Simulation summary

TaMoN (P4/nmm, #129), Mo-site Zr, 1 out of 8
functional: DFT-r2SCAN
electronic DOS in a window of about ±0.4 eV centered on the Fermi energy: 0.304 states/eV per atom

Hf3Fe2In (P4/mmm, #123), neutral In-site vacancy, 24 atoms/cell
functional: AM05
electronic DOS in a window of about ±0.4 eV centered on the Fermi energy: 0.812 states/eV per atom

Ti4As3 (I-43d, #220), neutral As-site vacancy, 28 atoms/cell
functional: rSCAN
electronic DOS in a window of about ±0.4 eV centered on the Fermi energy: 0.711 states/eV per atom

TiCu2Al (Fm-3m, #225), Cu-site Ag, 1 out of 16
functional: DFT-PBEsol
electronic DOS in a window of about ±0.4 eV centered on the Fermi energy: 0.459 states/eV per atom

Sr2CdAl7 (P-4m2, #115)
functional: TPSS
electronic DOS in a window of about ±0.4 eV centered on the Fermi energy: 0.247 states/eV per atom

ordered Sn0.5Si1.5GePbC2 (P1, #1)
functional: DFT-PBEsol
electronic DOS in a window of about ±0.4 eV centered on the Fermi energy: 0.261 states/eV per atom
ΔH_mix relative to Sn3Si3C4Ge2 (Cm) and Pb3Si3C4Ge2 (Cm): -11.42 meV per atom

Pd2AuSnSb (P3m1, #156)
functional: DFT-HSE06
electronic DOS in a window of about ±0.4 eV centered on the Fermi energy: 0.311 states/eV per atom

Sc5S7 (C2/m, #12), neutral S-site vacancy (site 2 of 4), 36 atoms/cell
functional: DFT-r2SCAN
electronic DOS in a window of about ±0.4 eV centered on the Fermi energy: 0.311 states/eV per atom

Ti10CuSb5 (C2, #5), neutral Ti-site vacancy (6-fold site), 32 atoms/cell
functional: DFT-PBEsol
electronic DOS in a window of about ±0.4 eV centered on the Fermi energy: 1.052 states/eV per atom

delta-elemental chromium, substitutional Mg dopant (12-fold site), 6.25% Mg doping
functional: DFT-PBEsol
electronic DOS in a window of about ±0.4 eV centered on the Fermi energy: 0.966 states/eV per atom

YSi2 (P6/mmm)
functional: MGGAC
electronic DOS in a window of about ±0.4 eV centered on the Fermi energy: 0.521 states/eV per atom

WCoGe2Si2 (P4/mmm, #123), neutral W on the Ge site, 24 atoms/cell
functional: DFT-HSE06
electronic DOS in a window of about ±0.4 eV centered on the Fermi energy: 0.210 states/eV per atom

ZrSn3S6Te2 (Cm, #8), S-site Cl (site 2 of 4), 1 out of 12
functional: DFT-r2SCAN
electronic DOS in a window of about ±0.4 eV centered on the Fermi energy: 0.224 states/eV per atom

Nb4ZnC2P (P-6m2, #187), Zn-site Au, 1 out of 4
functional: DFT-r2SCAN
electronic DOS in a window of about ±0.4 eV centered on the Fermi energy: 0.313 states/eV per atom

CoPtNi3Al5 (P4mm), neutral Al vacancy (site 5 of 5), 40-atom cell
functional: DFT-r2SCAN
electronic DOS in a window of about ±0.4 eV centered on the Fermi energy: 0.469 states/eV per atom

TaTi2C2Si (P-3m1, #164), neutral Si on the C site (next to 3 Ta and 3 Ti), 48 atoms/cell
functional: DFT-HSE06
electronic DOS in a window of about ±0.4 eV centered on the Fermi energy: 0.213 states/eV per atom